the product complex of the gas-phase protolysis ReF6 + H2O2 → Re(OOH)F5 + HF, doublet; ωB97X-D3(BJ); Re-F bond length (bond that breaks during the reaction) 3.53 Å; Re–F Mayer BO (bond cleaved in the reaction) 0.04; H-O bond length (bond that breaks during the reaction) 2.97 Å; H–O Mayer BO (bond cleaved in the reaction) 0.00; Re-O bond distance (bond that forms during the reaction) 1.92 Å; Mayer bond order (MBO) of the Re–O bond created during the reaction 1.52